DFT results

MnVO4 (space group Imma), at 600 K by r²SCAN+U => median free path (heat carriers) 11 nm, median speed (heat carriers) 3.6 km/s, median lifetime (heat carriers) 2.4 ps
LuBiO3 (space group R3c) by r2SCAN => strongest infrared line 238 cm-1, strongest infrared line's intensity 2161 km/mol, total infrared intensity 4746 km/mol, highest polar longitudinal frequency 572 cm-1
Ag3InF7 (space group Cm) by r2SCAN (remark: has imaginary modes; without LO-TO splitting) => highest zone-center phonon frequency 472 cm⁻¹
Sr4NiO6 (space group R-3c), at 600 K by r²SCAN+U => lattice thermal conductivity 2.3 W/(m K), isotopically pure lattice thermal conductivity 2.3 W/(m K), lattice thermal conductivity in 100 nm grains 2.0 W/(m K), lattice thermal diffusivity 0.84 mm²/s, isochoric heat capacity 2.77 MJ/(m³ K), heat capacity weighted anharmonic linewidth percent of frequency 3.9